* amorphous oxide of In and Ga in the atomic ratio 2:1, O atom (bonded to 1 In and 2 Ga; 3.87 Å from the defect) at interstitial H (charge -1; as a hydroxyl; nearest metals In at 2.5 Å, Ga at 2.5 Å, In at 2.6 Å, In at 2.6 Å and In at 2.9 Å): HSE06 on r2SCAN geometries (remark: such values missed their lab check; a learned potential made the glass; it may ionize in a larger cell; metals trap two of the electrons, and in HSE06 such forms are almost never as stable as charge +1; includes a lasting rearrangement of the glass) quadrupole coupling C_Q of ¹⁷O 4.44 MHz